DFT results

Calculations on an O atom (of a hydroxyl; neighbours In at 2.18 Å (which has 5 O), In at 2.26 Å (5 O), In at 2.28 Å (5 O); H at 0.999 Å; 1.0 Å from the defect) at interstitial H (charge +1; as a hydroxyl; nearest metals In at 2.5 Å, In at 2.5 Å, Zn at 2.6 Å, In at 2.7 Å and In at 2.7 Å) in low-density amorphous structure of InGaZnO4 at 4.75 grams per cubic centimetre with LAK ΔSCF on r2SCAN geometries (remark: a learned potential made the glass; without the cell's charged background, about 0.2 eV higher per unit of positive charge) yield a ΔEB(O 1s) with respect to the pristine-film O average of 1.84 eV.
Calculations on a surface F atom (bonded to Si, and to Al of the adsorbate; 0.4 Å below the adsorbate-free surface's top heavy atom) beside intact adsorbed AlCl3 on α-cristobalite SiO2(101) surface with 4.9 F atoms per nm² (coverage 0.61 per nm²) with PBEsol ΔSCF on r2SCAN+rVV10 geometries (remark: its lab check passed, but had no case like this) yield a F 1s binding energy (referenced to the vacuum level of the adsorbate-free surface, calibrated to one measured line) of 694.54 eV.
With r2SCAN on r2SCAN+rVV10 geometries, we obtain for a free-standing (100) film of 8 cation layers cut from tetragonal (P42/nmc) HfO2 (indexed on a 3.6 × 3.6 × 5.2 Å cell, with 3 H2O taken up on each face per 37 Å² cell) (remark: not checked against measurements) an energy of the uncleaved crystal above the bulk monoclinic phase (space group P21/c) of 147.5 meV per cation.